DFT results

Within PET-MAD-S 1.6 (machine-learned potential), tetragonal K1 P6 Rb1 in P4/nbm is found to have a formation energy of 0.0 eV/atom.
Within DFT-r2SCAN, orthorhombic Mo1 Pt14 V1 in Imm2 is found to have a formation energy of -0.1 eV/atom.
tetragonal Co2 Ir1 Ni2 in P4/n was studied in MACE-MPA-0 (machine-learned potential), where its formation energy equals 0.0 eV/atom.
Ti4Ni2Si3Ge in Amm2 was studied in DFT-r2SCAN, where its formation energy equals -0.7 eV/atom.
Within DFT-PBEsol, Cu2CdGeTe4 in I-42m is found to have a formation energy of 0.0 eV/atom.
Cr3Si-type Mo3Sn was studied in MACE-MPA-0 (machine-learned potential), where its formation energy equals 0.0 eV/atom.
monoclinic S5 Te1 Ti1 W2 in Cm was studied in r2SCAN+D3(BJ), where its formation energy equals -0.9 eV/atom.
Within MACE-MPA-0 (machine-learned potential), rhombohedral Al6 In1 P7 in R3m is found to have a formation energy of -0.6 eV/atom.